When a surface O atom (bonded to Hf, and to Hf of the adsorbate; accepting an H bond from O; level with the adsorbate-free surface's top heavy atom) beside the adsorbed product of the step O-H* + Hf(OMe)4 → O-Hf(OMe)3* + MeOH on hydroxylated m-HfO$_2$($\bar{1}$11) slab with 2.3 singly coordinated and 2.3 bridge-bonded OH groups per nm² of surface (coverage 0.76 × 10¹⁴ cm⁻²) is calculated with r²SCAN+rVV10 (remark: the product may have lower forms), the interatomic distance between bonded O and Hf atoms is 2.05 Å, the O–Hf(ads) bond length is 1.92 Å and the H-bond distance as acceptor, measured to the H on the donor O is 1.98 Å.